Crystal & Space group & Case & Method & Remark & Density of states within about 0.2 eV of the Fermi energy [states/eV per atom] \\
\hline
NbTiB₂(100) surface & Pmn2₁ & 7.7 Å thick film & DFT (PBE) & - & 0.598 \\
BaCu2Ga & R-3m & (11-20) surface, 4.3 Å film & DFT (PBE) & - & 0.894 \\
Ti2Ag & I4/mmm & (001) surface, 11.9 Å film & r2SCAN+rVV10 & - & 1.469 \\
Ti₂CTe₂ & I4/mmm & nanosheet, 1L & r2SCAN+rVV10 & - & 0.725 \\
HfGe2 & Cmcm & (010) surface, 22.1 Å film & DFT (PBE) & - & 0.294 \\
Ag2F & P-3m1 & (10-10) surface, 5.0 Å film & DFT-LDA & - & 0.177 \\
Nb₂TiCN₂(101̄0) surface & P3̄m1 & 5.4 Å thick film & DFT-LDA & - & 0.535 \\
SnCuAg₂(100) surface & P2₁/m & 4.9 Å thick film & DFT (PBEsol) & doubtful & 0.377 \\
BiPb(110) surface & P4/mmm & 15.0 Å thick film & DFT (PBE) & - & 0.646 \\
silver (Ag) & - & (001)-cut slab, around 10 Å in thickness & WC & - & 0.259 \\
Pt2GeSi & Pmn21 & (100) surface, 5.5 Å film & DFT (PBE) & - & 0.440 \\
Ga₂Zn₂Na(100) surface & I4/mmm & 4.0 Å thick film & DFT-LDA & - & 0.429 \\
Pb₂Si(010) surface & Imm2 & 20.8 Å thick film & DFT (PBE) & doubtful: the cells may differ in a second way, such as a distortion that only some of them made, so their differences needn't come from the stated change & 0.326 \\
Al₂CaSi₂ & - & (112̄0)-cut slab, thickness of about 8 Å, with substitution of the outermost Ca by Li & SCAN & - & 0.410 \\
MoW₂(001) surface & I4/mmm & 4.7 Å thick film & WC & - & 2.023 \\
HfSTe & P3m1 & nanosheet, 5-layer & DFT-LDA & - & 0.229 \\